PBEsol+D3 predicts that Al3BP4 (space group P-43m) has a highest Γ-point phonon frequency of the simulation cell of 605.3 cm⁻¹ and a mixing enthalpy with respect to F-43m BP and F-43m AlP of 150.9 meV/atom. DFT (PBE) gives HfTa2C3(001) (space group I4/mmm) (6.7 Å thick layer) (remark: doubtful: it includes the strain energy of another functional's geometry) a surface energy γ of 1.70 J/m². DFT-LDA gives Si3GeP4Br4 (space group C2) (remark: doubtful: it relaxed to a cell whose proportions differ from the given one's by over 8%) a formation energy per atom of -0.13 eV/atom. DFT (PBE) predicts that rock-salt ZnO has a computed maximum bandgap in the neighbourhood of the Fermi energy of 0.971 eV and a computed energy of the lowest unoccupied state relative to the highest occupied state of 0.971 eV. Measurements on ZnO (phase not stated) find a band gap of 3.37 eV (intrinsic ZnO). DFT (PBE) gives ordered Sn0.5Ge0.5O2(010) (space group Cmmm) (10.0 Å thick layer) a computed direct gap Eg,dir of 0.885 eV. DFT (PBE) gives Zn_{Al} in In5AlP6 (space group P-4m2) (1 out of 4) a computed maximum bandgap in the neighbourhood of the Fermi energy of 0.972 eV and a computed energy of the lowest unoccupied state relative to the highest occupied state of 0.000 eV. DFT (PBE) gives As_{Se} in a sheet of GaSe (doped with 5.56% arsenic) a geometric thickness (center to center of the outermost atoms) of 4.851 Å, an average distance from the impurity site to the 3 nearest atoms of 2.444 Å and a ΔA_atom/A_atom of 0.998 %. DFT (PBEsol) gives Ta3Ge4Si2(001) (space group C2) (6.7 Å thick layer) a work function φ of 4.36 eV. DFT (PBE) gives Ga3Al2P2As3 (space group R3m) a formation energy per atom of -0.45 eV/atom. DFT-LDA predicts that GaAl3P3As(11-20) (space group R3m) (3.9 Å thick layer) has an electron affinity (EA) of 4.03 eV. PBE+D3(BJ) gives In_{Sn} in TiSn2Se6 (space group P-3m1) (1 out of 8) a lattice constant a of 3.740 Å, a length of lattice vector c of 17.89 Å, an average distance from the impurity site to the 6 nearest atoms of 2.731 Å and a ΔV_atom/V_atom of -0.595 %. revPBE predicts that K2MoCl6(111) (space group Fm-3m) (16.8 Å thick layer) (remark: doubtful: it includes the strain energy of another functional's geometry) has a surface energy γ of 0.02 J/m². PET-OMat-S (machine-learned potential) predicts that EuMnO2 (space group R-3m) (remark: not the ground state; without LO-TO splitting) has a highest Γ-point phonon frequency of 395 cm⁻¹. DFT-LDA predicts that neutral Ga_{Se} in ordered GaTe0.5Se0.5 (space group P-6m2) (32 atoms per supercell) (remark: doubtful: the moment doesn't fit the electron count, so bands are partly filled on this k-mesh) has a total spin moment ms of the cell of 0.556 μB and a largest on-site spin moment of 0.180 μB. DFT (PBE) predicts that the (111) surface of Co (space group Fm-3m) (4.0 Å film) has a N(E) within ~0.2 eV of EF of 0.751 states/eV per atom, a near-EF spin polarization of -57.29 % and a largest on-site spin moment of 1.728 μB. DFT (PBEsol) predicts that Mg2InB6 (space group Cmmm) has a lattice constant a of 3.118 Å, a b of 5.393 Å, a length of lattice vector c of 10.66 Å, a ρ of 4.230 g/cm^3, a ⟨dNN⟩ of 2.036 Å and a mean bond length at the In site for 12-fold coordination of 2.612 Å. rVV10 predicts that the (11-20) surface of MgS2 (space group R-3m) (5.9 Å film) (remark: doubtful: it includes the strain energy of another functional's geometry) has a surface energy γ of 0.77 J/m². r2SCAN meta-GGA gives CdHgSTe (space group P3m1) a computed energy of the lowest unoccupied state relative to the highest occupied state of 0.000 eV. DFT (PBE) gives Pb_{Ti} in TiNb2CN2 (space group P-3m1) (1 out of 4) a lattice constant a of 3.175 Å, a length of lattice vector c of 7.704 Å, an average distance from the impurity site to the 6 nearest atoms of 2.377 Å and a ΔV_atom/V_atom of 5.919 %. DFT (PBEsol) predicts that Zn_{Al} (site 1 of 4) in Al4HfZrC5 (space group R3m) (1 out of 12) has a lattice constant a of 3.320 Å, a length of lattice vector c of 40.98 Å, an average distance from the impurity site to the 4 nearest atoms of 2.072 Å and a ΔV_atom/V_atom of 0.499 %. DFT (PBE) predicts that Li6GeMoO8 (space group P2) has a formation energy per atom of -2.03 eV/atom. PBE0@PBE gives KZnF3 fluoroperovskite a computed energy band gap of 6.98 eV. HSE06 hybrid DFT gives SnSi3 (space group Fmm2) (remark: doubtful: it includes the strain energy of another functional's geometry) an alloy formation energy referenced to the I4/mmm phases of silicon and tin of 99.79 meV/atom. AM05 gives neutral O_{i} in Pd (space group Fm-3m) (27 atoms per supercell) (remark: doubtful: the average over energy may be far from the value at the Fermi level itself, and can even change the other way) a N(E) within ~0.4 eV of EF of 1.544 states/eV per atom.